Computed values

| crystal | symmetry | method | bulk modulus [GPa] |
|---|---|---|---|
| Ti3CrN4 | Pm-3m | DFT (PBEsol) | 293 |
| EuLa2O4I | P4/mmm | MACE-MPA-0 (machine-learned potential) | 60 |
| Sc2PC | R-3m, no. 166 | hybrid DFT (HSE06) | 125 |
| Fr2MoOBr5 | I4mm | HISS | 8 |
| LaCu2Si2 | Fmmm | DFT (PBEsol) | 119 |
| Al2GaInSb4 | P-4m2, no. 115 | DFT (PBEsol) | 51 |
| B7NP6 | R3, no. 146 | DFT (PBEsol) | 186 |
| SnZnRuTi | I-4m2, no. 119 | DFT (PBEsol) | 162 |